DFT results

When P substituting for Al at the coincidence interface of Al-terminated θ-CuAl2(001) with TiN(001) (one solute atom per 0.72 nm², matched at 1:4 surface cells, rotated by 0°, TiN strained by 0.3% and 0.3%) is calculated with r²SCAN (remark: not checked against measurements; an idealized interface, with no sites tried inside the TiN), the segregation energy at the TiN fracture surface relative to substitutional solute in bulk CuAl2 (negative if favourable) is 0.18 eV.